Relaxed structures from a DFT study of OOH adsorbed on Ir(111) precovered with 7.8 CO per nm²

They can include metastable forms and reference structures, such as a clean host or a free molecule. Learned potentials proposed many of the starting structures, and made any amorphous part.

A slab (C8HIr96O10), relaxed in rev-vdW-DF2 with the first 64 atoms held:
115
Lattice="10.9144 0 0 -5.4572 9.4522 0 0 0 27.5" pbc="T T F"
Ir 1.364 0.788 6
Ir 4.093 0.788 6
Ir 6.822 0.788 6
Ir 9.55 0.788 6
Ir 0 3.151 6
Ir 2.729 3.151 6
Ir 5.457 3.151 6
Ir 8.186 3.151 6
Ir -1.364 5.514 6
Ir 1.364 5.514 6
Ir 4.093 5.514 6
Ir 6.822 5.514 6
Ir -2.729 7.877 6
Ir 0 7.877 6
Ir 2.729 7.877 6
Ir 5.457 7.877 6
Ir 0 0 8.228
Ir 2.729 0 8.228
Ir 5.457 0 8.228
Ir 8.186 0 8.228
Ir -1.364 2.363 8.228
Ir 1.364 2.363 8.228
Ir 4.093 2.363 8.228
Ir 6.822 2.363 8.228
Ir -2.729 4.726 8.228
Ir 0 4.726 8.228
Ir 2.729 4.726 8.228
Ir 5.457 4.726 8.228
Ir -4.093 7.089 8.228
Ir -1.364 7.089 8.228
Ir 1.364 7.089 8.228
Ir 4.093 7.089 8.228
Ir 0 1.575 10.456
Ir 2.729 1.575 10.456
Ir 5.457 1.575 10.456
Ir 8.186 1.575 10.456
Ir -1.364 3.938 10.456
Ir 1.364 3.938 10.456
Ir 4.093 3.938 10.456
Ir 6.822 3.938 10.456
Ir -2.729 6.301 10.456
Ir 0 6.301 10.456
Ir 2.729 6.301 10.456
Ir 5.457 6.301 10.456
Ir -4.093 8.665 10.456
Ir -1.364 8.665 10.456
Ir 1.364 8.665 10.456
Ir 4.093 8.665 10.456
Ir 1.364 0.788 12.684
Ir 4.093 0.788 12.684
Ir 6.822 0.788 12.684
Ir 9.55 0.788 12.684
Ir 0 3.151 12.684
Ir 2.729 3.151 12.684
Ir 5.457 3.151 12.684
Ir 8.186 3.151 12.684
Ir -1.364 5.514 12.684
Ir 1.364 5.514 12.684
Ir 4.093 5.514 12.684
Ir 6.822 5.514 12.684
Ir -2.729 7.877 12.684
Ir 0 7.877 12.684
Ir 2.729 7.877 12.684
Ir 5.457 7.877 12.684
Ir -1.355 2.346 14.878
Ir 1.36 2.366 14.872
Ir 4.101 2.376 14.878
Ir 6.829 2.366 14.874
Ir 0.013 4.747 14.88
Ir 2.75 4.745 14.906
Ir 8.173 4.732 14.873
Ir -1.35 7.111 14.924
Ir 4.09 7.084 14.95
Ir 6.802 7.106 14.928
Ir -5.454 9.449 14.931
Ir -2.725 9.431 14.933
Ir -0.013 9.435 14.915
Ir 2.733 9.434 14.899
Ir 5.457 4.725 14.95
Ir 1.372 7.096 14.958
Ir 2.729 1.61 17.017
Ir 5.469 1.585 17.018
Ir 8.202 1.579 17.024
Ir -1.354 3.93 17.015
Ir 1.369 3.931 17.027
Ir -2.721 6.264 17.025
Ir -4.075 8.663 17.118
Ir -1.371 8.677 17.142
Ir 4.105 8.692 17.249
Ir 0.017 1.635 17.265
Ir 4.093 3.873 17.306
Ir 6.885 3.891 17.305
Ir -0.033 6.251 17.279
Ir 2.719 6.278 17.265
Ir 5.499 6.282 17.257
Ir 1.358 8.709 17.258
O -1.457 8.831 18.953
C 0.186 1.923 19.092
C 4.01 3.516 19.12
C 7.195 3.642 19.113
C -0.345 6.094 19.103
C 2.631 6.185 19.109
C 5.679 6.246 19.106
O -3.982 8.733 19.061
C 4.153 8.824 19.1
C 1.227 8.984 19.094
H -3 8.753 19.307
O 0.298 2.147 20.218
O 3.974 3.271 20.249
O 7.402 3.464 20.236
O -0.558 5.982 20.232
O 4.166 8.903 20.25
O 1.168 9.159 20.232
O 2.57 6.132 20.261
O 5.775 6.173 20.253

A slab (C8HIr96O10), relaxed in rev-vdW-DF2 with the first 64 atoms held:
115
Lattice="10.9144 0 0 -5.4572 9.4522 0 0 0 27.5" pbc="T T F"
Ir 1.364 0.788 6
Ir 4.093 0.788 6
Ir 6.822 0.788 6
Ir 9.55 0.788 6
Ir 0 3.151 6
Ir 2.729 3.151 6
Ir 5.457 3.151 6
Ir 8.186 3.151 6
Ir -1.364 5.514 6
Ir 1.364 5.514 6
Ir 4.093 5.514 6
Ir 6.822 5.514 6
Ir -2.729 7.877 6
Ir 0 7.877 6
Ir 2.729 7.877 6
Ir 5.457 7.877 6
Ir 0 0 8.228
Ir 2.729 0 8.228
Ir 5.457 0 8.228
Ir 8.186 0 8.228
Ir -1.364 2.363 8.228
Ir 1.364 2.363 8.228
Ir 4.093 2.363 8.228
Ir 6.822 2.363 8.228
Ir -2.729 4.726 8.228
Ir 0 4.726 8.228
Ir 2.729 4.726 8.228
Ir 5.457 4.726 8.228
Ir -4.093 7.089 8.228
Ir -1.364 7.089 8.228
Ir 1.364 7.089 8.228
Ir 4.093 7.089 8.228
Ir 0 1.575 10.456
Ir 2.729 1.575 10.456
Ir 5.457 1.575 10.456
Ir 8.186 1.575 10.456
Ir -1.364 3.938 10.456
Ir 1.364 3.938 10.456
Ir 4.093 3.938 10.456
Ir 6.822 3.938 10.456
Ir -2.729 6.301 10.456
Ir 0 6.301 10.456
Ir 2.729 6.301 10.456
Ir 5.457 6.301 10.456
Ir -4.093 8.665 10.456
Ir -1.364 8.665 10.456
Ir 1.364 8.665 10.456
Ir 4.093 8.665 10.456
Ir 1.364 0.788 12.684
Ir 4.093 0.788 12.684
Ir 6.822 0.788 12.684
Ir 9.55 0.788 12.684
Ir 0 3.151 12.684
Ir 2.729 3.151 12.684
Ir 5.457 3.151 12.684
Ir 8.186 3.151 12.684
Ir -1.364 5.514 12.684
Ir 1.364 5.514 12.684
Ir 4.093 5.514 12.684
Ir 6.822 5.514 12.684
Ir -2.729 7.877 12.684
Ir 0 7.877 12.684
Ir 2.729 7.877 12.684
Ir 5.457 7.877 12.684
Ir 9.557 2.347 14.873
Ir 1.372 2.358 14.88
Ir 4.117 2.367 14.909
Ir 6.816 2.365 14.895
Ir 0.013 4.734 14.874
Ir 2.75 4.739 14.904
Ir 8.173 4.726 14.869
Ir -1.361 7.105 14.921
Ir 1.367 7.076 14.915
Ir 4.097 7.08 14.945
Ir 6.802 7.106 14.927
Ir -5.455 9.45 14.937
Ir -2.719 9.434 14.941
Ir -0.01 9.433 14.921
Ir 2.731 9.442 14.878
Ir 5.458 4.714 14.957
Ir 2.727 1.607 17.033
Ir 8.21 1.573 17.026
Ir -1.35 3.926 17.009
Ir 1.368 3.93 17.026
Ir -2.724 6.263 17.019
Ir 1.384 8.658 17.037
Ir -4.077 8.665 17.125
Ir 5.492 1.535 17.247
Ir -1.359 8.651 17.151
Ir 0.016 1.629 17.264
Ir 4.079 3.901 17.291
Ir 6.89 3.918 17.3
Ir -0.024 6.25 17.266
Ir 2.702 6.301 17.276
Ir 5.491 6.296 17.254
Ir 4.073 8.7 17.262
O -1.441 8.585 18.966
C 5.684 1.281 19.081
C 0.187 1.908 19.092
C 3.9 3.681 19.118
C 7.286 3.857 19.108
C -0.34 6.079 19.091
C 2.562 6.315 19.118
C 5.606 6.329 19.108
O -3.987 8.764 19.069
C 3.946 8.921 19.101
H -3.014 8.672 19.322
O 5.851 1.133 20.212
O 0.301 2.125 20.219
O 7.553 3.814 20.231
O -0.556 5.925 20.214
O 3.849 9.076 20.239
O 3.795 3.528 20.259
O 2.472 6.331 20.269
O 5.65 6.305 20.26

A slab (C8HIr96O10), relaxed in rev-vdW-DF2 with the first 64 atoms held:
115
Lattice="10.9144 0 0 -5.4572 9.4522 0 0 0 27.5" pbc="T T F"
Ir 1.364 0.788 6
Ir 4.093 0.788 6
Ir 6.822 0.788 6
Ir 9.55 0.788 6
Ir 0 3.151 6
Ir 2.729 3.151 6
Ir 5.457 3.151 6
Ir 8.186 3.151 6
Ir -1.364 5.514 6
Ir 1.364 5.514 6
Ir 4.093 5.514 6
Ir 6.822 5.514 6
Ir -2.729 7.877 6
Ir 0 7.877 6
Ir 2.729 7.877 6
Ir 5.457 7.877 6
Ir 0 0 8.228
Ir 2.729 0 8.228
Ir 5.457 0 8.228
Ir 8.186 0 8.228
Ir -1.364 2.363 8.228
Ir 1.364 2.363 8.228
Ir 4.093 2.363 8.228
Ir 6.822 2.363 8.228
Ir -2.729 4.726 8.228
Ir 0 4.726 8.228
Ir 2.729 4.726 8.228
Ir 5.457 4.726 8.228
Ir -4.093 7.089 8.228
Ir -1.364 7.089 8.228
Ir 1.364 7.089 8.228
Ir 4.093 7.089 8.228
Ir 0 1.575 10.456
Ir 2.729 1.575 10.456
Ir 5.457 1.575 10.456
Ir 8.186 1.575 10.456
Ir -1.364 3.938 10.456
Ir 1.364 3.938 10.456
Ir 4.093 3.938 10.456
Ir 6.822 3.938 10.456
Ir -2.729 6.301 10.456
Ir 0 6.301 10.456
Ir 2.729 6.301 10.456
Ir 5.457 6.301 10.456
Ir -4.093 8.665 10.456
Ir -1.364 8.665 10.456
Ir 1.364 8.665 10.456
Ir 4.093 8.665 10.456
Ir 1.364 0.788 12.684
Ir 4.093 0.788 12.684
Ir 6.822 0.788 12.684
Ir 9.55 0.788 12.684
Ir 0 3.151 12.684
Ir 2.729 3.151 12.684
Ir 5.457 3.151 12.684
Ir 8.186 3.151 12.684
Ir -1.364 5.514 12.684
Ir 1.364 5.514 12.684
Ir 4.093 5.514 12.684
Ir 6.822 5.514 12.684
Ir -2.729 7.877 12.684
Ir 0 7.877 12.684
Ir 2.729 7.877 12.684
Ir 5.457 7.877 12.684
Ir -0.005 4.72 14.827
Ir 5.457 0.004 14.878
Ir 8.205 0.009 14.88
Ir -1.367 2.366 14.899
Ir 1.372 2.359 14.889
Ir 4.111 2.366 14.903
Ir 6.808 2.363 14.909
Ir 2.756 4.733 14.93
Ir 8.176 4.725 14.922
Ir -1.376 7.08 14.887
Ir 1.393 7.075 14.912
Ir 4.112 7.086 14.931
Ir 6.823 7.083 14.941
Ir -5.45 9.446 14.939
Ir -2.742 9.449 14.885
Ir 5.469 4.719 14.961
Ir 2.736 1.572 17.033
Ir 8.188 1.569 17.038
Ir -1.34 8.663 17.025
Ir 1.349 8.66 17.024
Ir -1.335 3.939 17.062
Ir 1.361 3.925 17.058
Ir 0.009 6.33 17.069
Ir 2.699 6.3 17.114
Ir 5.454 6.301 17.247
Ir 5.462 1.506 17.299
Ir 0.001 1.604 17.297
Ir 4.07 3.905 17.277
Ir 6.856 3.899 17.27
Ir -2.683 6.315 17.291
Ir -4.048 8.695 17.275
Ir 4.041 8.692 17.267
O 0.065 4.79 18.415
C 5.436 1.136 19.112
C -0.025 1.926 19.118
C 7.083 3.689 19.096
C 3.813 3.76 19.107
C -2.348 6.314 19.109
C 5.445 6.294 19.101
O 2.587 6.359 19.099
C 3.786 8.825 19.102
C -3.844 8.887 19.104
H 1.736 5.977 19.397
O 5.415 0.877 20.238
O -0.046 2.168 20.246
O 7.229 3.543 20.233
O 3.649 3.63 20.242
O -2.107 6.311 20.238
O -3.709 9.025 20.244
O 3.642 8.967 20.237
O 5.479 6.286 20.254

A slab (C8HIr96O10), relaxed in rev-vdW-DF2 with the first 64 atoms held:
115
Lattice="10.9144 0 0 -5.4572 9.4522 0 0 0 27.5" pbc="T T F"
Ir 1.364 0.788 6
Ir 4.093 0.788 6
Ir 6.822 0.788 6
Ir 9.55 0.788 6
Ir 0 3.151 6
Ir 2.729 3.151 6
Ir 5.457 3.151 6
Ir 8.186 3.151 6
Ir -1.364 5.514 6
Ir 1.364 5.514 6
Ir 4.093 5.514 6
Ir 6.822 5.514 6
Ir -2.729 7.877 6
Ir 0 7.877 6
Ir 2.729 7.877 6
Ir 5.457 7.877 6
Ir 0 0 8.228
Ir 2.729 0 8.228
Ir 5.457 0 8.228
Ir 8.186 0 8.228
Ir -1.364 2.363 8.228
Ir 1.364 2.363 8.228
Ir 4.093 2.363 8.228
Ir 6.822 2.363 8.228
Ir -2.729 4.726 8.228
Ir 0 4.726 8.228
Ir 2.729 4.726 8.228
Ir 5.457 4.726 8.228
Ir -4.093 7.089 8.228
Ir -1.364 7.089 8.228
Ir 1.364 7.089 8.228
Ir 4.093 7.089 8.228
Ir 0 1.575 10.456
Ir 2.729 1.575 10.456
Ir 5.457 1.575 10.456
Ir 8.186 1.575 10.456
Ir -1.364 3.938 10.456
Ir 1.364 3.938 10.456
Ir 4.093 3.938 10.456
Ir 6.822 3.938 10.456
Ir -2.729 6.301 10.456
Ir 0 6.301 10.456
Ir 2.729 6.301 10.456
Ir 5.457 6.301 10.456
Ir -4.093 8.665 10.456
Ir -1.364 8.665 10.456
Ir 1.364 8.665 10.456
Ir 4.093 8.665 10.456
Ir 1.364 0.788 12.684
Ir 4.093 0.788 12.684
Ir 6.822 0.788 12.684
Ir 9.55 0.788 12.684
Ir 0 3.151 12.684
Ir 2.729 3.151 12.684
Ir 5.457 3.151 12.684
Ir 8.186 3.151 12.684
Ir -1.364 5.514 12.684
Ir 1.364 5.514 12.684
Ir 4.093 5.514 12.684
Ir 6.822 5.514 12.684
Ir -2.729 7.877 12.684
Ir 0 7.877 12.684
Ir 2.729 7.877 12.684
Ir 5.457 7.877 12.684
Ir 2.746 0.016 14.889
Ir 10.891 0.002 14.871
Ir 4.094 2.348 14.912
Ir 1.362 2.354 14.88
Ir 6.83 2.361 14.945
Ir 9.53 2.37 14.904
Ir 0.001 4.721 14.883
Ir 2.743 4.725 14.888
Ir 5.464 4.712 14.888
Ir -1.348 7.087 14.868
Ir 1.391 7.1 14.909
Ir 4.074 7.096 14.91
Ir 6.822 7.079 14.869
Ir 5.46 0.009 14.956
Ir 8.19 4.715 14.956
Ir 2.722 9.445 14.95
Ir 0.017 1.567 17.024
Ir 1.384 3.926 17.025
Ir 4.095 3.932 17.033
Ir 0.037 6.276 17.023
Ir 5.481 6.302 17.036
Ir -4.104 8.665 16.997
Ir -2.698 6.349 17.088
Ir -1.376 8.615 17.083
Ir 8.223 1.576 17.239
Ir 2.684 1.568 17.299
Ir 5.427 1.581 17.271
Ir -1.298 3.964 17.301
Ir 6.813 4 17.298
Ir 2.755 6.237 17.292
Ir 1.343 8.626 17.292
Ir 4.16 8.642 17.29
O -2.245 7.599 18.783
C 2.342 1.528 19.114
C 8.334 1.614 19.086
C 5.305 1.662 19.113
C -0.926 4.059 19.106
C 6.779 4.355 19.109
C 2.805 5.866 19.103
C 1.322 8.484 19.133
C 4.516 8.532 19.101
O -1.211 7.058 19.735
O 2.095 1.497 20.243
O 8.403 1.638 20.24
O -0.674 4.122 20.234
O 6.799 4.62 20.237
O 2.848 5.604 20.229
O 4.753 8.446 20.23
O 5.226 1.718 20.265
O 1.348 8.402 20.284
H -1.8 6.73 20.45

A slab (C8HIr96O10), relaxed in rev-vdW-DF2 with the first 64 atoms held:
115
Lattice="10.9144 0 0 -5.4572 9.4522 0 0 0 27.5" pbc="T T F"
Ir 1.364 0.788 6
Ir 4.093 0.788 6
Ir 6.822 0.788 6
Ir 9.55 0.788 6
Ir 0 3.151 6
Ir 2.729 3.151 6
Ir 5.457 3.151 6
Ir 8.186 3.151 6
Ir -1.364 5.514 6
Ir 1.364 5.514 6
Ir 4.093 5.514 6
Ir 6.822 5.514 6
Ir -2.729 7.877 6
Ir 0 7.877 6
Ir 2.729 7.877 6
Ir 5.457 7.877 6
Ir 0 0 8.228
Ir 2.729 0 8.228
Ir 5.457 0 8.228
Ir 8.186 0 8.228
Ir -1.364 2.363 8.228
Ir 1.364 2.363 8.228
Ir 4.093 2.363 8.228
Ir 6.822 2.363 8.228
Ir -2.729 4.726 8.228
Ir 0 4.726 8.228
Ir 2.729 4.726 8.228
Ir 5.457 4.726 8.228
Ir -4.093 7.089 8.228
Ir -1.364 7.089 8.228
Ir 1.364 7.089 8.228
Ir 4.093 7.089 8.228
Ir 0 1.575 10.456
Ir 2.729 1.575 10.456
Ir 5.457 1.575 10.456
Ir 8.186 1.575 10.456
Ir -1.364 3.938 10.456
Ir 1.364 3.938 10.456
Ir 4.093 3.938 10.456
Ir 6.822 3.938 10.456
Ir -2.729 6.301 10.456
Ir 0 6.301 10.456
Ir 2.729 6.301 10.456
Ir 5.457 6.301 10.456
Ir -4.093 8.665 10.456
Ir -1.364 8.665 10.456
Ir 1.364 8.665 10.456
Ir 4.093 8.665 10.456
Ir 1.364 0.788 12.684
Ir 4.093 0.788 12.684
Ir 6.822 0.788 12.684
Ir 9.55 0.788 12.684
Ir 0 3.151 12.684
Ir 2.729 3.151 12.684
Ir 5.457 3.151 12.684
Ir 8.186 3.151 12.684
Ir -1.364 5.514 12.684
Ir 1.364 5.514 12.684
Ir 4.093 5.514 12.684
Ir 6.822 5.514 12.684
Ir -2.729 7.877 12.684
Ir 0 7.877 12.684
Ir 2.729 7.877 12.684
Ir 5.457 7.877 12.684
Ir -0.005 0.009 14.873
Ir 2.747 0.005 14.875
Ir 8.172 0.005 14.9
Ir 9.548 2.345 14.909
Ir 1.379 2.378 14.918
Ir 4.117 2.369 14.914
Ir 6.816 2.357 14.947
Ir 0.02 4.712 14.935
Ir 2.723 4.71 14.922
Ir 5.461 4.721 14.943
Ir 8.18 4.707 14.879
Ir -1.352 7.09 14.899
Ir 1.346 7.087 14.922
Ir 4.091 7.08 14.871
Ir 6.814 7.075 14.868
Ir 0.008 9.448 14.954
Ir 2.749 1.547 17.035
Ir -1.382 3.932 17.034
Ir -2.733 6.301 17.011
Ir 2.756 6.314 17.03
Ir -4.082 8.651 17.01
Ir 4.113 8.661 17.025
Ir 1.354 3.934 17.14
Ir -0.006 6.284 17.102
Ir 0.051 1.529 17.256
Ir 5.445 1.562 17.255
Ir 8.235 1.561 17.279
Ir 4.079 3.954 17.259
Ir 6.867 3.971 17.289
Ir 5.464 6.361 17.285
Ir -1.41 8.636 17.283
Ir 1.404 8.611 17.279
O 1.27 3.99 18.959
O -0.228 6.069 19.034
C 0.393 1.367 19.078
C 5.376 1.515 19.104
C 8.391 1.541 19.119
C 3.938 4.072 19.109
C 7.078 4.192 19.115
C 5.438 6.764 19.095
C 1.566 8.336 19.108
C -1.724 8.469 19.107
H 0.347 5.286 19.307
O 0.634 1.223 20.197
O 5.419 7.038 20.217
O 1.684 8.161 20.242
O -1.949 8.376 20.234
O 5.346 1.476 20.258
O 8.494 1.531 20.269
O 3.901 4.176 20.256
O 7.207 4.352 20.251

A slab (C8Ir96O8), relaxed in rev-vdW-DF2 with the first 64 atoms held:
112
Lattice="10.9144 0 0 -5.4572 9.4522 0 0 0 27.5" pbc="T T F"
Ir 1.364 0.788 6
Ir 4.093 0.788 6
Ir 6.822 0.788 6
Ir 9.55 0.788 6
Ir 0 3.151 6
Ir 2.729 3.151 6
Ir 5.457 3.151 6
Ir 8.186 3.151 6
Ir -1.364 5.514 6
Ir 1.364 5.514 6
Ir 4.093 5.514 6
Ir 6.822 5.514 6
Ir -2.729 7.877 6
Ir 0 7.877 6
Ir 2.729 7.877 6
Ir 5.457 7.877 6
Ir 0 0 8.228
Ir 2.729 0 8.228
Ir 5.457 0 8.228
Ir 8.186 0 8.228
Ir -1.364 2.363 8.228
Ir 1.364 2.363 8.228
Ir 4.093 2.363 8.228
Ir 6.822 2.363 8.228
Ir -2.729 4.726 8.228
Ir 0 4.726 8.228
Ir 2.729 4.726 8.228
Ir 5.457 4.726 8.228
Ir -4.093 7.089 8.228
Ir -1.364 7.089 8.228
Ir 1.364 7.089 8.228
Ir 4.093 7.089 8.228
Ir 0 1.575 10.456
Ir 2.729 1.575 10.456
Ir 5.457 1.575 10.456
Ir 8.186 1.575 10.456
Ir -1.364 3.938 10.456
Ir 1.364 3.938 10.456
Ir 4.093 3.938 10.456
Ir 6.822 3.938 10.456
Ir -2.729 6.301 10.456
Ir 0 6.301 10.456
Ir 2.729 6.301 10.456
Ir 5.457 6.301 10.456
Ir -4.093 8.665 10.456
Ir -1.364 8.665 10.456
Ir 1.364 8.665 10.456
Ir 4.093 8.665 10.456
Ir 1.364 0.788 12.684
Ir 4.093 0.788 12.684
Ir 6.822 0.788 12.684
Ir 9.55 0.788 12.684
Ir 0 3.151 12.684
Ir 2.729 3.151 12.684
Ir 5.457 3.151 12.684
Ir 8.186 3.151 12.684
Ir -1.364 5.514 12.684
Ir 1.364 5.514 12.684
Ir 4.093 5.514 12.684
Ir 6.822 5.514 12.684
Ir -2.729 7.877 12.684
Ir 0 7.877 12.684
Ir 2.729 7.877 12.684
Ir 5.457 7.877 12.684
Ir 2.741 0.023 14.895
Ir 5.479 0.017 14.912
Ir 10.896 0 14.888
Ir 1.36 2.355 14.887
Ir 4.099 2.351 14.908
Ir 9.536 2.367 14.914
Ir 0.001 4.721 14.883
Ir 2.74 4.725 14.889
Ir 5.463 4.709 14.887
Ir 8.189 4.695 14.912
Ir -1.35 7.091 14.88
Ir 1.391 7.098 14.911
Ir 4.077 7.095 14.912
Ir 6.817 7.082 14.871
Ir 6.834 2.36 14.953
Ir 2.725 9.443 14.957
Ir 0.018 1.567 17.036
Ir 1.379 3.93 17.03
Ir 4.089 3.933 17.033
Ir -2.715 6.334 17.04
Ir -0.013 6.303 17.032
Ir 5.495 6.304 17.036
Ir -4.058 8.635 17.031
Ir -1.377 8.632 17.047
Ir 8.224 1.574 17.248
Ir 2.685 1.561 17.299
Ir 5.429 1.578 17.258
Ir -1.304 3.971 17.295
Ir 6.814 3.994 17.289
Ir 2.745 6.239 17.277
Ir 1.339 8.624 17.285
Ir 4.168 8.64 17.29
C 2.338 1.576 19.115
C 5.294 1.642 19.101
C 8.327 1.599 19.095
C -1.014 4.181 19.109
C 6.716 4.324 19.108
C 2.805 5.872 19.091
C 1.165 8.422 19.114
C 4.479 8.525 19.109
O 2.084 1.587 20.243
O 8.387 1.616 20.249
O -0.815 4.333 20.238
O 6.662 4.546 20.241
O 2.853 5.615 20.218
O 4.681 8.437 20.244
O 5.211 1.695 20.253
O 1.059 8.28 20.256
